First-principles data

r2SCAN on r2SCAN+rVV10 geometries predicts that a surface Pd atom (bonded to H and 9 Pd, and to Si of the adsorbate; 0.1 Å above the adsorbate-free surface's top heavy atom; one of 4 alike) beside reacted Si2H6 (split into 2 × SiH (on Pd) and 4 × H (on Pd)) on bare Pd(111) (coverage 0.95 per nm²) (remark: other products may be lower) has a Pd Bader charge (ground state) of -0.31 e, a Bader charge of Pd with the core hole (hole charge included) of -0.03 e and a range (max − min) of Pd 3d5/2 shifts over like atoms in the initial-state approximation of 0.10 eV.
DFT-r2SCAN gives Pd diffusion via vacancies in zirconium diboride (ZrB2) (P6/mmm) (on Zr's site, paired with a vacancy of Zr) a net atomic charge of Pd from Bader analysis, lowest-energy state of 0.01 e, a magnetic moment of the palladium atom in the minimum-energy configuration of 0 μ_B, a relaxation volume in the lowest-energy state of -4.7 Å³, a shortest Pd-B distance in the lowest-energy state of 2.31 Å and a shortest Pd-Zr distance in the lowest-energy state of 2.92 Å.